Calculated properties

Task: estimate the LDA on r2SCAN+rVV10 geometries result for the Ag(001)/PbTiO<sub>3</sub>(001)/SrRuO<sub>3</sub>(001) capacitor, listed top to bottom, with SrO-ended SrRuO<sub>3</sub> and tetragonal P4mm PbTiO<sub>3</sub>, in short circuit (17 cation planes thick, ending in TiO2, cubic perovskite SrRuO3 and fcc Ag strained to fit the film, abrupt single-domain model, polarized away from the top interface, reached by spontaneous reversal from the opposite polarity) (remark: not checked against measurements; the top electrode is strained by up to 5.0%; sensitive to the k-mesh; carriers spilled into the film in r2SCAN+rVV10, so barriers and fields reflect a pinned band edge, not the interface).
Answer: out-of-plane internal field E<sub>int</sub> in the film (positive if parallel to the polarization) -3.2 MV/cm